First-principles data

YGa6 [P4/nbm], (101) surface, 11.6 Å film by HSE06 hybrid DFT => calculated E<sub>gap</sub> 0.00 eV
WInO4 [Cmmm] by r2SCAN+rVV10 => calculated E<sub>gap</sub> 0.00 eV